Computed values

According to r2SCAN+rVV10, melt-quenched amorphous Si0.708N0.292:H (35 at.% H, 1.956 g/cc) (remark: a learned potential made the glass; this method failed its lab check; its conductivities tend to be low) has a κAF at 300 K of 0.509 W m⁻¹ K⁻¹ and a heat diffusivity at 300 K of 0.302 mm²/s.
At the r2SCAN with HSE06's shift level, amorphous Ga12As10Ge6Se72 (remark: a learned potential made the glass) shows a RI at 1550 nm of 2.689.